Within r2SCAN, hexagonal-diamond germanium (space group P6<sub>3</sub>/mmc) (under biaxial strain of +1.6% in the (0001) plane) is found to have a computed E<sub>gap</sub> of 0.00 eV.

Be3ZnS3Se (space group P3m1) was studied in r2SCAN+SOC, where its computed E<sub>gap</sub> equals 3.43 eV.

BaMn<sub>2</sub>P<sub>2</sub>O (space group P4/mmm) was studied in HSE06, where its computed E<sub>gap</sub> equals 0.00 eV.

aluminum phosphide (AlP) (space group P4<sub>2</sub>/mnm) was studied in HSE06, where its computed E<sub>gap</sub> equals 2.52 eV. In experiments on AlP (phase not stated), the band gap is 2.5 eV (indirect, at low temperature).